{"compound": "hydroxylated α-Al2O3(0001), with 15.3 bridging OH per nm²", "system": "band of the bend of CH bonded to two C (the 6th highest in wavenumber of 7 such; one mode per cell) at the reacting site after the step O-H* + Hf(MeCp)2Me(OMe) → O-Hf(MeCp)2(OMe)* + CH4, 1.4 nm² cell", "method": "r2SCAN+rVV10", "remark": "such values missed their lab check in r2SCAN+rVV10; the product may have lower forms", "harmonic wavenumber [cm-1]": 805}
{"compound": "amorphous In-Ga-Zn oxide (In:Ga:Zn = 2:1:1)", "system": "O atom (bonded to 3 In; to 3 In and 1 Zn without the defect; 3.32 Å from the defect) at an O vacancy holding one H (charge -1; as H on metal; the missing O was bonded to 3 In and 1 Zn; nearest metals Zn at 1.8 Å, In at 2.2 Å, In at 2.7 Å, In at 2.8 Å and In at 3.4 Å)", "method": "LAK on r2SCAN geometries", "remark": "such values missed their lab check; a learned potential made the glass; it may ionize in a larger cell; metals trap two of the electrons, and in HSE06 such forms are almost never as stable as charge +1", "quadrupole coupling C_Q of ¹⁷O [MHz]": 4.61}
{"compound": "substitutional N at the O site in low-density amorphous InGaZnO4 (ρ = 4.75 g/cm³)", "system": "at an O site originally bonded to Ga at 1.88 Å, Zn at 2.01 Å, In at 2.26 Å, In at 2.45 Å, Fermi level at the conduction band minimum, against ½N2 and ½O2", "method": "r2SCAN", "remark": "a learned potential made the glass; not checked against measurements, and a related check on crystals missed; one site in one model", "formation energy (charge +1) [eV]": 4.75, "formation energy (charge -1) [eV]": 3.46}
{"compound": "gas-phase reaction InEt3 + H2S → InEt2(SH) + C2H6", "method": "PBE0-D3(BJ)", "remark": "not checked against measurements; the barrier from the reactants' complex may be much higher", "activation enthalpy at 298 K (one step, from separated reactants) [kJ/mol]": 11.9, "activation entropy at 298 K and 1 bar (one step, from separated reactants) [J/(mol K)]": -164}